- reaction Ru(Me-amd)2(CO)* → Ru(Me-amd)2* + CO* on Ru(0001), Me-amd: N,N'-dimethylacetamidinate: optB88-vdW//rev-vdW-DF2 (remark: the same calculation in rev-vdW-DF2 missed its lab check; an earlier saddle may be higher) activation barrier from the adsorbed reactant 0.27 eV
- NHNH(a) → NHN(a) + H(a) on the Mo(321) facet: r²SCAN+rVV10//rev-vdW-DF2 (remark: the same calculation in rev-vdW-DF2 missed its lab check) activation barrier from the adsorbed reactant 1.13 eV, energy of the transition state relative to the gas-phase reactant -2.74 eV